First-principles data

When Np2Pt2In (space group P4/mbm) is calculated with r2SCAN-L, the N(E) within ~0.2 eV of EF is 1.062 states/eV per atom, the spin polarization near the Fermi level is 43.12 % and the highest spin moment of any atom is 3.525 μB.
When Ru4TaTi3 (space group P4/mmm) is calculated with BEEF-vdW, the N(E) within ~0.2 eV of EF is 0.476 states/eV per atom.
When the InZn3Ca2 (010) surface (space group Cm) (t_film = 4.5 Å) is calculated with r2SCAN meta-GGA, the N(E) within ~0.2 eV of EF is 0.652 states/eV per atom.
We ran SG4 on the (110) surface of Ba4PtAg2 (space group C2/m) (9.0 Å film) and found that its N(E) within ~0.2 eV of EF is 0.780 states/eV per atom.
We ran r2SCAN meta-GGA on Pt3Ni4 (space group R3m) and found that its N(E) within ~0.2 eV of EF is 0.753 states/eV per atom, its spin polarization near the Fermi level is -54.22 % and its highest spin moment of any atom is 1.081 μB.
When the (11-20) surface of Fe2Co (space group P-6m2) (7.3 Å film) is calculated with HSEsol (remark: doubtful: the cells may differ in a second way, such as a distortion that only some of them made, so their differences needn't come from the stated change), the N(E) within ~0.2 eV of EF is 0.337 states/eV per atom, the spin polarization near the Fermi level is -12.43 % and the highest spin moment of any atom is 3.250 μB.
When the InSrP (110) surface (space group P4/nmm) (t_film = 9.1 Å) is calculated with r2SCAN meta-GGA (remark: doubtful), the N(E) within ~0.2 eV of EF is 0.230 states/eV per atom.
We ran DFT-LDA on the (110) surface of FeSi2 (space group Fm-3m) (5.7 Å film) and found that its N(E) within ~0.2 eV of EF is 0.681 states/eV per atom.
We ran HSE06 hybrid DFT on the SnIrU (10-10) surface (space group P-62m) (t_film = 6.3 Å) and found that its N(E) within ~0.2 eV of EF is 0.265 states/eV per atom, its spin polarization near the Fermi level is 20.25 % and its highest spin moment of any atom is 2.421 μB.
We ran HSE06 hybrid DFT on a film with its surfaces parallel to the (11-20) planes of ZrLiSe2 (around 11 Å in thickness) and found that its N(E) within ~0.2 eV of EF is 0.234 states/eV per atom.
We ran vdW-DF3-opt1 on TcAg2I6 (space group R-3) and found that its N(E) within ~0.2 eV of EF is 1.010 states/eV per atom.
We ran vdW-DF2 on the (0001) surface of NbCo2Ni (space group R-3m) (18.5 Å film) and found that its N(E) within ~0.2 eV of EF is 0.895 states/eV per atom, its spin polarization near the Fermi level is -27.81 % and its highest spin moment of any atom is 0.661 μB.